First-principles data

Within HSE06, Ta5Mn4Co (space group P4/mmm) is found to have an energy of formation of 0.21 eV/atom.